First-principles data

Task: estimate the PET-OMAD-S (machine-learned potential) result for LaHg3 (space group Pm-3m) (remark: without LO-TO splitting).
Answer: maximum zone-center phonon frequency (no LO-TO splitting) 102 cm⁻¹

Q: What does MACE-MPA-0 (machine-learned potential) give for AuNi3 (space group Pm-3m)?
A: The E_f is 0.10 eV/atom.